DFT results

HfZrBi2S2 [Imm2, No. 44] by r2SCAN => N(E) within ~0.2 eV of E_F 0.252 states/eV per atom
Zr4V2C3 [P31m, No. 157] by HISS => N(E) within ~0.2 eV of E_F 0.734 states/eV per atom
1T-tantalum diselenide, ε_[1-100] = -1%, uniaxial by rVV10 => N(E) within ~0.2 eV of E_F 0.544 states/eV per atom, ⟨v_F⟩ 5.017 10⁵ m/s, energy difference ΔE with respect to the unstrained lattice 0.828 meV per atom, stress along the uniaxial loading direction (positive for tension) -1.199 GPa
Zn3In2Te2 [R-3m, No. 166], in the Ni3In2Te2 lattice by vdW-DF3-opt1 (remark: doubtful) => N(E) within ~0.2 eV of E_F 0.404 states/eV per atom